Y2Ru2Al [Immm] by r²SCAN+DMFT at 600 K with a fixed double counting, paramagnetic → DMFT spectral gap in the paramagnetic state 0.0 eV, DMFT mass renormalization 1.08, Sommerfeld constant per formula unit calculated within DMFT 7.9 mJ/(mol K²), largest single-axis instantaneous local moment from dynamical mean-field theory 1.43 Bohr magnetons, largest screened local moment along one axis from paramagnetic DMFT 0.07 Bohr magnetons
Cs2ErGaBr6 [P21/c] by HSE06 (remark: 4f levels left out) → computed smallest direct band-gap energy E_g,dir 4.04 eV, computed band gap in the presence of spin-orbit coupling 3.97 eV
CrSiTeO7 [P1] by r²SCAN+rVV10 → magnetic moment per atom 0.00 μB/atom
CoRhGe [Cmcm] by r²SCAN → largest local moment 1.68 Bohr magnetons, net magnetization 0.00 T, absolute value of the spin polarization at E_F 0.00 %, min(E_non-FM) − E_FM -54 meV per magnetic atom
CrNbO5 [P21/m] by r²SCAN+U+rVV10 (remark: the magnetic order is undecided) → largest local moment 0.85 Bohr magnetons, net magnetization 0.13 T, min(E_non-FM) − E_FM 0.0 meV per magnetic atom
BaCdInBi2 [I-4m2] by r²SCAN+rVV10 → magnetic moment per atom 0.00 μB/atom
Ag3Sn5Bi2 [Cmmm] by r²SCAN+rVV10 → atomic volume 25.4 Å^3/atom
AlSiO2(BO3) [P-1] by r²SCAN+rVV10 → computed band-gap energy 6.67 eV
Cu2ZrRuO6 [P1] by r²SCAN → largest local moment 1.01 Bohr magnetons, net magnetization 0.00 T, absolute value of the spin polarization at E_F 0.00 %
Al3C [P3] by r²SCAN → atomic volume 13.5 Å^3/atom
Co2Pd3Zn4 [I4/mmm] by r²SCAN → atomic volume 13.2 Å^3/atom
LiNi5CoO8 [Immm], transition: Néel by HSE06 fit to orders → mean-field T_N from exchange constants fitted to magnetic orderings in HSE06 419 K, HSE06 Weiss constant from a fit to ordered spin states -435 K, magnon bandwidth from HSE06 energy mapping 113 meV, spin-wave speed c from a spin model fitted to HSE06 energies of magnetic orderings 40.9 km/s
BiVO4 [Ama2] by r²SCAN → rigidity modulus 44 GPa, elastic modulus 103 GPa
Y6O6Te2ClF [R3m] by r²SCAN+rVV10 → compression modulus 73 GPa
MgSiO2(CO3) [P1] by r²SCAN+rVV10 → density 2.75 g cm⁻³, signed distance to the hull of all other phases (positive above) 48 meV/atom, E_coh per atom 6.08 eV atom⁻¹
BiSiSe3 [R-3] by r²SCAN+rVV10 → computed monolayer E_g,dir − E_g 0.28 eV, single-layer E_vac − E_VBM (E_vac − E_F for a metal) 5.99 eV, ΔE_vac across an isolated layer 0.00 eV, computed ΔE_g (free-standing 1L − bulk) 0.79 eV, 2D magnetization M_2D of a freestanding layer 0 μB per nm²